{"formula": "a Si vacancy near the interface of pseudomorphic Si0.5Ge0.5 on Si(001)", "case": "7.5 Å into the Si from interface 1, at a site bonded to 4 Si", "xc": "HSE06", "remark": "one site in one model; this method missed its lab check", "vertical CTL from q = 0 to q = -1 with respect to the Si0.5Ge0.5 VBM [eV]": 0.45, "E_rel (q: 0 → -1, after the vertical transition) [eV]": 0.23, "vertical CTL from q = -1 to q = 0 with respect to the Si0.5Ge0.5 VBM [eV]": 0.07, "E_rel (q: -1 → 0, after the vertical transition) [eV]": 0.15, "offset ΔQ of the potential energy minima in the configuration coordinate diagram, 0/-1 [amu^½ Å]": 3.6}
{"formula": "near-interface Ge vacancy in SiO2/Si0.5Ge0.5(001) (Si0.5Ge0.5 pseudomorphic to Si)", "case": "distance into Si0.5Ge0.5 from interface 1: 6.4 Å, first coordination shell of 2 Ge and 2 Si", "xc": "HSE06", "remark": "one site in one model; one charge is only metastable; the defect moves or rebonds away from this site; this method missed its lab check; includes rebonding", "vertical CTL from q = -4 to q = -3 with respect to the Si0.5Ge0.5 VBM [eV]": 1.15, "E_rel (q: -4 → -3, after the vertical transition) [eV]": 0.07, "offset ΔQ of the potential energy minima in the configuration coordinate diagram, -3/-4 [amu^½ Å]": 10.4}